Computed values

SrGeF6 [R-3]
functional: HSE
formation energy: -3.21 eV per atom

Cs2Hg3Te4 [Ibam]
functional: r2SCAN+rVV10
formation energy: -0.61 eV per atom